DFT results

[HSE06 ΔSCF on r2SCAN+rVV10 geometries] fluorinated bixbyite Y2O3(111), with 9.3 F per nm² (remark: its lab check passed, but had no case like this; one of several forms of this termination; its calibration, in a metal, may not carry over): binding energy Eb of the 3d5/2 level of interior yttrium approximately 4 Å deep (with respect to the vacuum level, aligned to one measured peak) = 160.80 eV